DFT results

short-circuited Pt(001)/BaTiO3(001)/Pt(001) capacitor with a tetragonal P4mm film, 17 cation planes thick, ending in BaO, fcc Pt strained to fit the film, abrupt single-domain model, with La in place of all the outermost cations at its top interface, polarized away from the top interface, reached by spontaneous reversal from the opposite polarity | RPBE on r2SCAN+rVV10 geometries (remark: not checked against measurements) | shift of the top interface's electron barrier from the stoichiometric interface's (with the stoichiometric capacitor polarized the opposite way): 0.04 eV
Si in place of Hf at the 180° domain wall on (100) in polar orthorhombic (Pca21) HfO2, with the tetragonal pattern reversed and the polar layers in register, charge 0, defect at (0, 0, 0) of the non-polar parent's cell, one defect per 51 Å² of wall, wall moving with oxygen crossing the cation plane | LDA on r2SCAN+rVV10 geometries (remark: not checked against measurements) | barrier for the same area of wall without the defect: 0.124 eV
amorphous In-Ga-Zn oxide (In:Ga:Zn = 1:4:1), O atom (bonded to 3 Ga; 3.70 Å from the defect) at interstitial H (charge -1; as a hydroxyl; nearest metals Ga at 2.5 Å, Ga at 2.7 Å, In at 2.7 Å, In at 2.7 Å and Zn at 2.8 Å) | HSE06 on r2SCAN geometries (remark: such values missed their lab check; a learned potential made the glass; metals trap two of the electrons, and in HSE06 such forms are almost never as stable as charge +1; includes a lasting rearrangement of the glass) | quadrupole coupling C_Q of ¹⁷O: 5.71 MHz
tetragonal HfO2:Sr,Mo (P42/nmc, 3.12% Sr and 3.12% Mo relative to all cations), stress-free, one quasi-random Hf30SrMoO64 cell | LDA (remark: not checked against measurements; the tetragonal cell is distorted, and is tetragonal only on average) | shortest edge of the pseudocubic cell: 5.018 Å | middle edge of the pseudocubic cell: 5.035 Å | longest edge of the pseudocubic cell: 5.116 Å
SnCl4 + H2O2 → Sn(OOH)Cl3 + HCl TS (protolysis, gas phase), singlet path | ωB97X-D3(BJ) | Sn-Cl distance (breaking bond): 2.76 Å | Sn-Cl Mayer bond order (breaking bond): 0.46 | H-O distance (breaking bond): 1.33 Å | H-O Mayer bond order (breaking bond): 0.30 | Sn-O distance (forming bond): 2.06 Å | Sn-O Mayer bond order (forming bond): 0.70
AlN (aluminium nitride), Ru_Al, charge 0, spin 1/2, about C1 symmetry, nucleus: N with 3 Al at 1.84 to 1.88 Å and 1 Ru at 2.02 Å, 2.02 Å from the atom with the most spin, the higher in isotropic coupling's size of 2 such | r2SCAN on HSE06 geometries | quadrupole coupling eQVzz/h of ¹⁴N: -0.89 MHz | net spin on the atom (in its Voronoi cell): 0.070 electrons
NbOI2-type ZrOF2 monolayer, in a form with no polar shift, on its own relaxed lattice | r2SCAN (remark: not checked against measurements; it has no polar well) | energy relative to the polar form: 0.0 meV per 8-atom cell
H-terminated Si(110) (one H per top Si atom) with 3.2 HCl per nm² adsorbed, reaction HCl(g) → HCl(surface, split or whole), 1.25 nm² cell | r2SCAN+rVV10 (remark: this method missed its lab check on metals; a rebuilt layer, which a real surface needn't reach) | mean reaction energy (from 2.4 per nm² up to this coverage): -0.70 eV